transition-state theory on rev-vdW-DF2//r²SCAN+rVV10 gives the reaction HfCl4 → HfCl3* + Cl* at a full inhibitor layer of 3-hexyne (bound by hexyne → C6H9* + ½ H2; 3.4 per nm²), less one molecule per cell, on bare W(110) surface (surface cell area 1.48 nm², p = 10 Pa) (remark: not checked against measurements; from a constrained structure, not a true saddle; the top may be a constrained point on the way into the layer; with estimated vibrations) a Arrhenius activation energy of the reaction from the adsorbed state (250 °C) of 0.25 eV, a log10 of the rate constant of the reaction from the adsorbed state in s⁻¹ (250 °C) of 9.7, a log10 of the reverse rate constant in s⁻¹ (250 °C) of -0.7 and a log10 of the reaction probability per collision (250 °C) of -2.9.
transition-state theory on r²SCAN+rVV10 predicts that the reaction O-[C3H9Si]* + Hf(NO3)4 → O-Hf(NO3)3* + [C3H9Si]NO3 at a full inhibitor layer of (dimethylamino)trimethylsilane (bound by SiMe3(NMe2) + H* → SiC3H9* + C2H7N; 2.8 per nm²) on amorphous SiO2 with 4.1 OH per nm² (1.45 nm² cell, gas at 10 Pa) (remark: not checked against measurements; one patch of a glass that a learned potential made; the slab has a lower form; with estimated vibrations) has a Arrhenius activation energy of the reaction from the adsorbed state (250 °C) of 1.88 eV, a log10 of the prefactor of the reaction from the adsorbed state in s⁻¹ (250 °C) of 11.5, a log10 of the rate constant of the reaction from the adsorbed state in s⁻¹ (250 °C) of -6.6, a log10 of the reverse rate constant in s⁻¹ (250 °C) of 5.1 and a log10 of the reaction probability per collision (250 °C) of -18.4.
transition-state theory on HSE06-D3(BJ)//r²SCAN+rVV10 gives the reaction O-H* + Hf(NMe2)4 → O-Hf(NMe2)3* + HNMe2 (Hf(NMe2)4 = tetrakis(dimethylamido)hafnium) at a full inhibitor layer of trimethoxy(propyl)silane (bound by Si(nPr)(OMe)3 + H* → SiC5H13O2* + CH4O; 2.5 per nm²), less one molecule per cell, on OH-terminated amorphous HfO₂ (6.7 OH nm⁻²) (surface cell area 1.19 nm², p = 10 Pa) (remark: not checked against measurements; from a constrained structure, not a true saddle; one patch of a glass that a learned potential made; the top may be a constrained point on the way into the layer; with estimated vibrations) a Arrhenius activation energy of the reaction from the adsorbed state (250 °C) of 0.89 eV, a log10 of the rate constant of the reaction from the adsorbed state in s⁻¹ (250 °C) of -1.1, a log10 of the reverse rate constant in s⁻¹ (250 °C) of 7.3 and a log10 of the reaction probability per collision (250 °C) of -11.5.
transition-state theory on optB88-vdW//r²SCAN+rVV10 predicts that the reaction GeCl4 → GeCl3* + Cl* on Ge(100)-(2×1), with one H on each dimer atom (1.28 nm² cell, gas at 10 Pa) (remark: r2SCAN+rVV10 missed its lab check on sticking probabilities; from a constrained structure, not a true saddle; with estimated vibrations) has a Arrhenius activation energy of the reaction from the adsorbed state (250 °C) of 0.74 eV, a log10 of the rate constant of the reaction from the adsorbed state in s⁻¹ (250 °C) of 5.3, a log10 of the reverse rate constant in s⁻¹ (250 °C) of 0.7 and a log10 of the forward rate per site in s⁻¹, ignoring the reverse reaction (250 °C) of -2.9.
transition-state theory on rev-vdW-DF2//r²SCAN+rVV10 gives the reaction Mo(NMe2)4 → Mo(NMe2)3* + NMe2* (Mo(NMe2)4 = tetrakis(dimethylamido)molybdenum) on bare Mo(110) surface (surface cell area 1.12 nm², p = 10 Pa) (remark: this method missed its lab check on sticking probabilities; a higher saddle may lie on the way; other bonds change too; the adsorbed molecule has a nearly broken bond) a Arrhenius activation energy of the reaction from the adsorbed state (250 °C) of 0.05 eV and a log10 of the rate constant of the reaction from the adsorbed state in s⁻¹ (250 °C) of 12.5.
transition-state theory on r²SCAN+rVV10 gives the reaction Ru(EtCp)2 → C14H17Ru* + H* (by C-H scission; Ru(EtCp)2 = bis(ethylcyclopentadienyl)ruthenium) at a full inhibitor layer of bis(dimethylamino)dimethylsilane (bound by SiMe2(NMe2)2 → SiC6H17N2* + ½ H2; 1.9 per nm²), less one molecule per cell, on bare Ru(0001) surface (surface cell area 1.57 nm², p = 10 Pa) (remark: not checked against measurements; an unconfirmed saddle; with estimated vibrations) a Arrhenius activation energy of the reaction from the adsorbed state (250 °C) of 0.19 eV, a log10 of the prefactor of the reaction from the adsorbed state in s⁻¹ (250 °C) of 12.8, a log10 of the rate constant of the reaction from the adsorbed state in s⁻¹ (250 °C) of 11.0, a log10 of the reverse rate constant in s⁻¹ (250 °C) of 9.6 and a log10 of the reaction probability per collision (250 °C) of 0.0.
transition-state theory on HSE06-D3(BJ)//r²SCAN+rVV10 predicts that the reaction toluidine → C7H8N* + H* (by N-H scission, opening one of the surface's Si-N bonds; toluidine = p-toluidine) on amorphous Si3N4 with 4.3 NH2 and 4.3 NH per nm² (1.16 nm² cell, gas at 10 Pa) (remark: r2SCAN+rVV10 missed its lab check on sticking probabilities; its edge-sharing tetrahedra may be unusually reactive; one patch of a glass that a learned potential made; the slab has a lower form) has a Arrhenius activation energy of the reaction from the adsorbed state (250 °C) of 1.56 eV, a log10 of the rate constant of the reaction from the adsorbed state in s⁻¹ (250 °C) of -3.0, a log10 of the reverse rate constant in s⁻¹ (250 °C) of -6.0 and a log10 of the reaction probability per collision (250 °C) of -12.5.
transition-state theory on rev-vdW-DF2//r²SCAN+rVV10 gives the reaction O-H* + Mo(PhEt)2 → O-Mo(PhEt)(PhEt·H)* (Mo(PhEt)2 = bis(ethylbenzene)molybdenum) at a full inhibitor layer of bis(dimethylamino)dimethylsilane (bound by SiMe2(NMe2)2 + H* → SiC4H12N* + C2H7N; 1.8 per nm²), less one molecule per cell, on OH-terminated amorphous Al₂O₃ (7.2 OH nm⁻²) (surface cell area 1.11 nm², p = 10 Pa) (remark: not checked against measurements; an unconfirmed saddle; crowded by its periodic images; one patch of a glass that a learned potential made; the slab has a lower form; with estimated vibrations) a Arrhenius activation energy of the reaction from the adsorbed state (250 °C) of 1.53 eV, a log10 of the rate constant of the reaction from the adsorbed state in s⁻¹ (250 °C) of -2.5 and a log10 of the forward rate per site in s⁻¹, ignoring the reverse reaction (250 °C) of -6.8.
transition-state theory on rev-vdW-DF2//r²SCAN+rVV10 gives the reaction HfCl4 → HfCl3* + Cl* at a full inhibitor layer of trimethoxy(propyl)silane (bound by Si(nPr)(OMe)3 → SiC6H15O3* + ½ H2; 1.8 per nm²) on bare Pt(111) surface (surface cell area 1.67 nm², p = 10 Pa) (remark: not checked against measurements; from a constrained structure, not a true saddle; the top may be a constrained point on the way into the layer; with estimated vibrations) a Arrhenius activation energy of the reaction from the adsorbed state (250 °C) of 0.66 eV, a log10 of the rate constant of the reaction from the adsorbed state in s⁻¹ (250 °C) of 7.1, a log10 of the reverse rate constant in s⁻¹ (250 °C) of 9.9 and a log10 of the forward rate per site in s⁻¹, ignoring the reverse reaction (250 °C) of 3.8.
transition-state theory on optB88-vdW//r²SCAN+rVV10 gives the reaction N-H* + HfCpCl3 → N-Hf(C5H5)Cl2* + HCl (HfCpCl3 = trichloro(cyclopentadienyl)hafnium) on AlN(0001) with 75% of the surface Al atoms bearing NH₂ and 25% bearing NH₃ (surface cell area 1.00 nm², p = 10 Pa) (remark: r2SCAN+rVV10 missed its lab check on sticking probabilities; the polar slab has an unscreened field) a Arrhenius activation energy of the reaction from the adsorbed state (250 °C) of 1.10 eV, a log10 of the rate constant of the reaction from the adsorbed state in s⁻¹ (250 °C) of -0.1 and a log10 of the reaction probability per collision (250 °C) of -11.3.
transition-state theory on r²SCAN+rVV10 gives the reaction Ru(tmm)(CO)3 → Ru(tmm)(CO)2* + CO (Ru(tmm)(CO)3 = tricarbonyl(trimethylenemethane)ruthenium) on OH-terminated amorphous Ta₂O₅ (4.7 OH nm⁻²) (surface cell area 1.27 nm², p = 10 Pa) (remark: this method missed its lab check on sticking probabilities; one patch of a glass that a learned potential made; the slab has a lower form) a Arrhenius activation energy of the reaction from the adsorbed state (250 °C) of 1.63 eV, a log10 of the prefactor of the reaction from the adsorbed state in s⁻¹ (250 °C) of 12.7, a log10 of the rate constant of the reaction from the adsorbed state in s⁻¹ (250 °C) of -2.9, a log10 of the reverse rate constant in s⁻¹ (250 °C) of 7.4 and a log10 of the reaction probability per collision (250 °C) of -12.2.
transition-state theory on ωB97M-V//r²SCAN+rVV10 gives the reaction Si-H* + HfCl4 → Si-Cl* + HfHCl3 on Si0.5Ge0.5(100)-(2×1), with one H on each dimer atom (1.22 nm² cell, gas at 10 Pa) (remark: r2SCAN+rVV10 missed its lab check on sticking probabilities; one random arrangement of the alloy) a Arrhenius activation energy of the reaction from the adsorbed state (250 °C) of 1.22 eV, a log10 of the rate constant of the reaction from the adsorbed state in s⁻¹ (250 °C) of 0.3, a log10 of the reverse rate constant in s⁻¹ (250 °C) of 9.8 and a log10 of the reaction probability per collision (250 °C) of -10.9.
transition-state theory on optB88-vdW//r²SCAN+rVV10 gives the reaction [C6H6N]* + Ru(EtCp)2 → EtCp* + [C6H6N]Ru(EtCp) (Ru(EtCp)2 = bis(ethylcyclopentadienyl)ruthenium) at a full inhibitor layer of aniline (bound by aniline → C6H6N* + ½ H2; 5.4 per nm²) on bare Cu(111) (1.48 nm² cell, gas at 10 Pa) (remark: not checked against measurements; a surface atom is drawn up, over an unknown barrier; from a constrained structure, not a true saddle; with estimated vibrations) a Arrhenius activation energy of the reaction from the adsorbed state (250 °C) of 2.68 eV, a log10 of the rate constant of the reaction from the adsorbed state in s⁻¹ (250 °C) of -11.9 and a log10 of the reaction probability per collision (250 °C) of -25.2.
transition-state theory on rev-vdW-DF2//r²SCAN+rVV10 gives the reaction Ru(tmm)(CO)3 → Ru(tmm)(CO)2* + CO (Ru(tmm)(CO)3 = tricarbonyl(trimethylenemethane)ruthenium) at a full inhibitor layer of acetic acid (bound by AcOH + OH* → C2H3O2* + H2O; 4.1 per nm²) on amorphous MoO3 with 4.1 OH per nm² (a model of molybdenum's native oxide) (1.46 nm² cell, gas at 10 Pa) (remark: not checked against measurements; a structure isn't fully relaxed; from a constrained structure, not a true saddle; one patch of a glass that a learned potential made; the reference layer relaxed to a lower form; with estimated vibrations) a Arrhenius activation energy of the reaction from the adsorbed state (250 °C) of 1.66 eV, a log10 of the rate constant of the reaction from the adsorbed state in s⁻¹ (250 °C) of -2.6 and a log10 of the reverse rate constant in s⁻¹ (250 °C) of 6.8.
transition-state theory on rev-vdW-DF2//r²SCAN+rVV10 gives the reaction O-H* + MoO2Cl2 → O-MoO2Cl* + HCl at a full inhibitor layer of bis(dimethylamino)dimethylsilane (bound by SiMe2(NMe2)2 + 2 H* → SiC4H13N* + C2H7N; 2.0 per nm²), less one molecule per cell, on amorphous WO₃ with an OH density of 4.1 nm⁻², as a model of native W oxide (surface cell area 1.46 nm², p = 10 Pa) (remark: not checked against measurements; from a constrained structure, not a true saddle; one patch of a glass that a learned potential made; with estimated vibrations) a Arrhenius activation energy of the reaction from the adsorbed state (400 °C) of 0.47 eV, a log10 of the rate constant of the reaction from the adsorbed state in s⁻¹ (400 °C) of 9.7, a log10 of the reverse rate constant in s⁻¹ (400 °C) of 10.4 and a log10 of the reaction probability per collision (400 °C) of -0.3.
transition-state theory on r²SCAN+rVV10 gives the reaction Mo(NMe2)4 → C8H23MoN4* + H* (by C-H scission, on the surface's metal atoms; Mo(NMe2)4 = tetrakis(dimethylamido)molybdenum) at a full inhibitor layer of acetylacetone (enol) (bound by Hacac → C5H7O2* + ½ H2; 3.4 per nm²) on clean TiN(100) surface (surface cell area 1.78 nm², p = 10 Pa) (remark: not checked against measurements; from a constrained structure, not a true saddle; its electronic state is in doubt; with estimated vibrations) a Arrhenius activation energy of the reaction from the adsorbed state (250 °C) of 3.49 eV, a log10 of the prefactor of the reaction from the adsorbed state in s⁻¹ (250 °C) of 8.0, a log10 of the rate constant of the reaction from the adsorbed state in s⁻¹ (250 °C) of -25.6 and a log10 of the reaction probability per collision (250 °C) of -40.0.
transition-state theory on rev-vdW-DF2//r²SCAN+rVV10 gives the reaction MoOF4 → MoOF3* + F* on (0001) surface of wurtzite CoO bearing 5.7 bridging OH groups per square nanometre, representing cobalt native oxide (surface cell area 1.40 nm², p = 10 Pa) (remark: this method missed its lab check on sticking probabilities; a higher saddle may lie on the way; includes a rearrangement of the surface; other bonds change too; this method nearly closes the oxide's gap) a Arrhenius activation energy of the reaction from the adsorbed state (250 °C) of 0.65 eV, a log10 of the rate constant of the reaction from the adsorbed state in s⁻¹ (250 °C) of 6.7 and a log10 of the forward rate per site in s⁻¹, ignoring the reverse reaction (250 °C) of 4.2.
transition-state theory on optB88-vdW//r²SCAN+rVV10 predicts that the reaction O-H* + MoO2Cl2 → O-MoO2Cl* + HCl at a full inhibitor layer of butylphosphonic acid (bound by BuPO3H2 + OH* → PC4H10O3* + H2O; 3.4 per nm²), less one molecule per cell, on OH-terminated amorphous TiO₂ (4.1 OH nm⁻²) (surface cell area 1.46 nm², p = 10 Pa) (remark: not checked against measurements; a lower path may exist; an unconfirmed saddle; one patch of a glass that a learned potential made; the reference layer relaxed to a lower form; with estimated vibrations) has a Arrhenius activation energy of the reaction from the adsorbed state (400 °C) of 1.24 eV, a log10 of the rate constant of the reaction from the adsorbed state in s⁻¹ (400 °C) of 3.9 and a log10 of the reaction probability per collision (400 °C) of -9.2.
transition-state theory on ωB97M-V//r²SCAN+rVV10 gives the reaction [C4H8O]H* + HfCl4 → [C4H8O]HfCl3* + HCl at a full inhibitor layer of butanal (bound by butanal + H* → C4H9O*; 3.0 per nm²) on hydroxylated monoclinic ZrO2(-111), with 4.5 bridging OH per nm² (1.33 nm² cell, gas at 10 Pa) (remark: not checked against measurements; an unconfirmed saddle; with estimated vibrations) a Arrhenius activation energy of the reaction from the adsorbed state (250 °C) of 0.37 eV, a log10 of the rate constant of the reaction from the adsorbed state in s⁻¹ (250 °C) of 9.5 and a log10 of the reaction probability per collision (250 °C) of 0.0.
transition-state theory on optB88-vdW//r²SCAN+rVV10 gives the reaction [C2H5O]* + Ru(tmm)(CO)3 → [C2H5O]Ru(tmm)(CO)2* + CO (Ru(tmm)(CO)3 = tricarbonyl(trimethylenemethane)ruthenium) at a full inhibitor layer of ethanol (bound by EtOH + OH* → C2H5O* + H2O; 5.6 per nm²) on Cu₂O(100) with 5.6×10¹⁴ cm⁻² bridging OH (copper native oxide model) (surface cell area 1.43 nm², p = 10 Pa) (remark: not checked against measurements; from a constrained structure, not a true saddle; with estimated vibrations) a Arrhenius activation energy of the reaction from the adsorbed state (250 °C) of 4.05 eV, a log10 of the rate constant of the reaction from the adsorbed state in s⁻¹ (250 °C) of -26.1 and a log10 of the reaction probability per collision (250 °C) of -39.8.
transition-state theory on optB88-vdW//r²SCAN+rVV10 predicts that the reaction Si-H* + MoCp2H2 → Si-MoH2(C5H5)* + CpH (MoCp2H2 = bis(cyclopentadienyl)dihydridomolybdenum) on H-passivated Si(100)-2×1 with each dimer atom bonded to one H (surface cell area 1.18 nm², p = 10 Pa) (remark: r2SCAN+rVV10 missed its lab check on sticking probabilities; a higher saddle may lie on the way; a lower path may exist; with estimated vibrations) has a Arrhenius activation energy of the reaction from the adsorbed state (250 °C) of 1.46 eV, a log10 of the rate constant of the reaction from the adsorbed state in s⁻¹ (250 °C) of -1.3, a log10 of the reverse rate constant in s⁻¹ (250 °C) of 9.7 and a log10 of the reaction probability per collision (250 °C) of -13.1.